Simulation summary

the TaW2MoN4 (11-20) surface (No. 187) (5.7 Å thick) was studied in r²SCAN+SOC, where its density of states within about 0.2 eV of the Fermi level equals 0.451 states/eV per atom.
Within DFT (r2SCAN), the Ta2NbWRu2 (100) surface (No. 65) (4.4 Å thick) is found to have a density of states within about 0.2 eV of the Fermi level of 0.842 states/eV per atom.